First-principles data

compound  space group  case  method  remark  result
β-trisilicon tetranitride  -  (Si_{N}–Si_{N}) defect complex, charge -1, spin 1/2, on the N site with 3 Si at a mean 1.73 Å and the N site with 3 Si at a mean 1.73 Å, about C1 symmetry, nucleus: Si with 3 N at 1.73 Å and 1 Si at 2.19 Å, 3.81 Å from the atom with the most spin  PBEsol on HSE06 geometries  this charge is never the stable one  spin density integrated over the atom's Voronoi cell 0.013 electrons
ordered Hf0.5Zr0.5O2  Pc  (Sc_{Hf}–F_{O}) defect complex, polar orthorhombic phase, Hf and Zr in alternate (001) planes, charge -1, spin 1/2, on the O site with 2 Hf and 1 Zr at a mean 2.11 Å, about C1 symmetry, nucleus: Zr with 7 O at 2.02 to 2.30 Å, 3.52 Å from the atom with the most spin  HSE  -  spin density integrated over the atom's Voronoi cell 0.006 electrons; integrated s spin density inside the atomic PAW sphere 0.002 electrons; d-projected spin magnetization within the atom's PAW sphere 0.005 electrons
β-carborundum  -  point defect W_{Si}, 3C polytype, charge +1, spin 1/2, about D2d symmetry, nucleus: Si with 4 C at 1.88 to 1.89 Å, 4.36 Å from the atom with the most spin, mean of 4 alike  r2SCAN on HSE06 geometries  -  spin density integrated over the atom's Voronoi cell 0.000 electrons
α-quartz SiO2  P3221  Mg on Si's site next to interstitial Li, charge 0, spin 1/2, about C1 symmetry, nucleus: Si with 4 O at 1.60 to 1.63 Å, 3.32 Å from the atom with the most spin  r2SCAN on HSE06 geometries  -  spin density integrated over the atom's Voronoi cell 0.000 electrons